Simulation summary

[r2SCAN+rVV10] pristine monoclinic ZrO2(001), surface Zr atom (bonded to 5 O; 0.9 Å below the surface's top heavy atom; one of 4 alike) (remark: the surface is metastable, as it has a lower form): minimum Zr–O bond length = 1.97 Å, longest Zr–O bond length = 2.29 Å